Simulation summary

dangling bond on a germanium atom with two Ge and one O nearest neighbors, in the vicinity of the HfO2/Ge(001) interface, 0.4 Å into the Ge from interface 2, the lower (001) face of Ge against HfO2, total charge 0, reaction: among the atoms of Ge-H + HF, a step that breaks Ge-H, O-Hf, Hf-O, O-H and Hf-F and forms Ge-F, Hf-O and H-H / RPBE (remark: one path at one site in one model; a more direct path may be much lower; an end point may not be fully relaxed; may include a change elsewhere in the stack; more than one step, with one saddle converged; not checked against measurements) / energy of the transition state relative to the neutral passivated site alone and HF in the gas 0.78 eV